DFT results

formula & symmetry & theory & ΔE_f [eV/atom] \\
\hline
SrCuC & P1 & r2SCAN & -0.09 \\
Br3CCs4N & No. 160 & r2SCAN & -1.47 \\
InPt2ScTe5 & No. 166 & r²SCAN+rVV10 & -0.69 \\
BaTe4Y2 & No. 8 & r²SCAN+rVV10 & -1.78 \\
CoN4VW & No. 46 & r2SCAN & -0.38 \\
Sr2HgSn & Fm-3m & r²SCAN+rVV10 & -0.76 \\
Ag3GaO5Si & No. 143 & r2SCAN & -1.35 \\
Bi2CdInRb & No. 67 & r2SCAN & -0.30 \\